Computed values

compound, case, theory, remark, core-level N 1s binding-energy shift (relative to N bonded to 2 C and Mo in gaseous Mo(NtBu)2(NMe2)2) [eV]
amorphous SiO2 with 4.1 OH per nm², "N atom (in C12H31MoN4; bonded to H, 2 C and Mo) of reacted Mo(NtBu)2(NMe2)2 (turned into C12H31MoN4 (with H from the slab, on O)), coverage 0.34 per nm²", PBEsol ΔSCF on r²SCAN+rVV10 geometries, "not checked against measurements; one small patch, and a learned potential made the glass; the surface is metastable, as it has a lower form; other products may be lower", 1.98